Simulation summary

formula  symmetry  functional  bulk modulus [GPa]  observed
ScLuSe2  P4/mmm  PET-OMat-S (machine-learned potential)  76  -
Zn2IrSr  R3m  PET-OMat-S (machine-learned potential)  53  -
Nb4TaN5  P-6m2  PBEsol  343  -
Cd3BeTeS3  R3m  PET-MAD-S 1.6 (machine-learned potential)  59  -
VAg3S3Se  R3m  MACE-MPA-0 (machine-learned potential)  15  -
fluorite CdF2  Fm-3m  AFQMC  129  bulk modulus 106 GPa
Al2Ga2P2BiSb  Pmm2  HSE06  65  -
AgPtY2  Fm-3m  HSE06  91  -